First-principles data

MgYInSiO₆ in No. 146 | r²SCAN | volume 10 Å³ per atom
TaV₃C₄ in No. 221 | PET-OMAD-S (machine-learned potential) (remark: without LO-TO splitting) | highest zone-center phonon frequency 770 cm⁻¹